First-principles data

SevenNet-l3i5 (machine-learned potential) gives NiCo4 (I4/mmm) a volume of 11 Å³ per atom.

HSE06 gives CsICl6 (R-3m) a volume of 35 Å³ per atom.